Computed values

Crystal & Case & Theory & Remark & C–H separation at the saddle point for the bond that breaks [angstrom] & Lower limit on the imaginary-mode wavenumber at the TS [cm^-1] & ΔZPE‡ relative to the separated reactants [eV] \\
\hline
clean Cu(110) & reaction Ru(EtCp)2 → C14H17Ru* + H* (by C-H scission; Ru(EtCp)2 = bis(ethylcyclopentadienyl)ruthenium), slab cell with a surface area of 1.08 nm² & r2SCAN+rVV10 & - & 1.54 & 865 & -0.24 \\
W(110) surface covered by half a monolayer of oxygen on triply coordinated sites in a (2×1) pattern & reaction RuCp2 → C10H9Ru* + H* (by C-H scission, on the surface's metal atoms; RuCp2 = bis(cyclopentadienyl)ruthenium), slab cell with a surface area of 1.13 nm² & r2SCAN+rVV10 & - & 1.46 & 1051 & -0.14 \\
clean Mo(110) & reaction CoCp(CO)2 → C7H4CoO2* + H* (by C-H scission; CoCp(CO)2 = dicarbonyl(cyclopentadienyl)cobalt), slab cell with a surface area of 1.12 nm² & r2SCAN+rVV10 & - & 1.47 & 900 & -0.32 \\
bare Ru(0001) & reaction Hf(MeCp)2Me(OMe) → C14H19HfO* + H* (by C-H scission; Hf(MeCp)2Me(OMe) = methoxo(methyl)bis(methylcyclopentadienyl)hafnium), 1.01 nm² cell & r2SCAN+rVV10 & crowded by its periodic images; other bonds change too & 1.51 & 833 & -0.21 \\
bare C54-TiSi2(001) & reaction Ru(acac)3 → C15H20O6Ru* + H* (by C-H scission; Ru(acac)3 = tris(acetylacetonato)ruthenium), 1.57 nm² cell & r2SCAN+rVV10 & crowded by its periodic images; other bonds change too; the slab has a lower form & 1.70 & 505 & -0.18 \\
clean Pt(111) & reaction Ru(EtCp)(dmpd) → C14H19Ru* + H* (by C-H scission; Ru(EtCp)(dmpd) = (2,4-dimethylpentadienyl)(ethylcyclopentadienyl)ruthenium), slab cell with a surface area of 1.07 nm² & r2SCAN+rVV10 & crowded by its periodic images; its electronic state is in doubt & 1.54 & 788 & -0.18 \\
distorted bare cubic TaN(100) surface & reaction SiMe3(NMe2) → C5H14NSi* + H* (by C-H scission, on the surface's metal atoms; SiMe3(NMe2) = (dimethylamino)trimethylsilane), slab cell with a surface area of 1.54 nm² & r2SCAN+rVV10 & a structure isn't fully relaxed; the ideal slab's distortion is peculiar to this cell & 1.45 & 1114 & -0.08 \\